Calculated properties

* amorphous indium gallium zinc oxide with an atomic ratio of In:Ga:Zn = 1:3:2, O atom (bonded to 2 In and 1 Ga at 1.87 to 2.07 Å), quenched structure 7, no defects: r²SCAN with semicore states (remark: such values missed their lab check; a learned potential made the glass) quadrupole coupling C_Q of ¹⁷O 5.27 MHz
* amorphous indium gallium zinc oxide with an atomic ratio of In:Ga:Zn = 3:1:2, O atom (bonded to 4 In at 2.15 to 2.34 Å), quenched structure 7, no defects: r²SCAN with semicore states (remark: such values missed their lab check; a learned potential made the glass) quadrupole coupling C_Q of ¹⁷O -1.61 MHz
* Ga₂O₃ (amorphous), O atom (bonded to 3 Ga; 2.50 Å from the defect) (the lower in coupling of 2 such) at interstitial H (charge -1; as H on metal; nearest metals Ga at 1.5 Å, Ga at 1.9 Å, Ga at 2.9 Å, Ga at 3.2 Å and Ga at 3.3 Å): HSE06 on r²SCAN geometries (remark: such values missed their lab check; a learned potential made the glass; usually not the lowest form at this charge) quadrupole coupling C_Q of ¹⁷O 6.01 MHz
* amorphous InGaZnO4, O atom (bonded to 3 In and 1 Ga; 3.48 Å from the defect) at an O vacancy holding one H (charge -1; as H on metal; the missing O was bonded to 1 In, 1 Ga and 2 Zn; nearest metals Zn at 1.9 Å, Zn at 2.1 Å, In at 2.7 Å, Ga at 2.7 Å and Zn at 3.1 Å): r²SCAN (remark: such values missed their lab check; a learned potential made the glass; metals trap two of the electrons, and in HSE06 such forms are almost never as stable as charge +1) quadrupole coupling C_Q of ¹⁷O 2.38 MHz, field-gradient asymmetry η 0.37
* amorphous In-Ga-Zn oxide (In:Ga:Zn = 2:3:1), O atom (bonded to 1 In and 2 Ga; 2.82 Å from the defect) at interstitial H (charge +1; as a hydroxyl; nearest metals In at 2.7 Å, In at 2.8 Å, In at 2.9 Å, In at 2.9 Å and In at 3.0 Å): LAK on r²SCAN geometries (remark: such values missed their lab check; a learned potential made the glass) quadrupole coupling C_Q of ¹⁷O 4.97 MHz
* gallium zinc oxide (amorphous, 5 Ga per 1 Zn), O atom (bonded to 3 Ga; 2.38 Å from the defect) at interstitial H (charge -1; as H on metal; nearest metals Ga at 1.7 Å, Ga at 2.0 Å, Ga at 2.2 Å, Ga at 2.7 Å and Ga at 2.9 Å): HSE06 on r²SCAN geometries (remark: such values missed their lab check; a learned potential made the glass; usually not the lowest form at this charge) quadrupole coupling C_Q of ¹⁷O 6.29 MHz
* amorphous In-Ga-Zn oxide (In:Ga:Zn = 2:1:2), O atom (bonded to 2 In and 2 Zn at 1.95 to 2.31 Å), defect-free, quenched sample 4: r²SCAN with semicore states (remark: such values missed their lab check; a learned potential made the glass) quadrupole coupling C_Q of ¹⁷O 3.41 MHz
* amorphous indium gallium zinc oxide with an atomic ratio of In:Ga:Zn = 3:2:1, O atom (bonded to 3 In and 1 Zn; 3.97 Å from the defect) at an O vacancy holding one H (charge -1; as H on metal; the missing O was bonded to 3 In and 1 Ga; nearest metals Ga at 2.0 Å, In at 2.3 Å, In at 2.3 Å, In at 2.8 Å and Zn at 3.5 Å): r²SCAN (remark: such values missed their lab check; a learned potential made the glass; it may ionize in a larger cell; metals trap two of the electrons, and in HSE06 such forms are almost never as stable as charge +1; includes a lasting rearrangement of the glass) quadrupole coupling C_Q of ¹⁷O 3.41 MHz, field-gradient asymmetry η 0.53
* amorphous In-Ga-Zn oxide (In:Ga:Zn = 2:1:3), O atom (bonded to 1 In, 1 Ga and 2 Zn; 3.49 Å from the defect) at an O vacancy holding two H (charge 0; as two H on metals; the missing O was bonded to 1 In, 1 Ga and 2 Zn; nearest metals Ga at 1.9 Å, Zn at 2.1 Å, Zn at 2.1 Å, In at 2.4 Å and Zn at 3.3 Å): HSE06 on r²SCAN geometries (remark: such values missed their lab check; a learned potential made the glass) quadrupole coupling C_Q of ¹⁷O 4.45 MHz
* amorphous indium gallium zinc oxide with an atomic ratio of In:Ga:Zn = 10:1:1, O atom (bonded to 3 In; 2.78 Å from the defect) at interstitial H (charge -1; as H on metal; nearest metals In at 1.8 Å, In at 1.8 Å, In at 3.2 Å, In at 3.3 Å and In at 3.5 Å): r²SCAN (remark: such values missed their lab check; a learned potential made the glass; usually not the lowest form at this charge; includes a lasting rearrangement of the glass) quadrupole coupling C_Q of ¹⁷O 3.52 MHz, field-gradient asymmetry η 0.83
* indium gallium oxide (amorphous, 1 In per 1 Ga), O atom (bonded to 3 In and 1 Ga; 3.67 Å from the defect) at interstitial H (charge -1; as H on metal; nearest metals In at 1.9 Å, In at 2.3 Å, In at 2.7 Å, In at 3.2 Å and Ga at 3.4 Å): r²SCAN (remark: such values missed their lab check; a learned potential made the glass; usually not the lowest form at this charge) quadrupole coupling C_Q of ¹⁷O 2.92 MHz, field-gradient asymmetry η 0.74
* amorphous indium gallium zinc oxide with an atomic ratio of In:Ga:Zn = 1:2:1, O atom (bonded to 2 In and 2 Ga at 1.98 to 2.26 Å), quenched structure 1, no defects: LAK on r²SCAN geometries (remark: such values missed their lab check; a learned potential made the glass) quadrupole coupling C_Q of ¹⁷O -2.37 MHz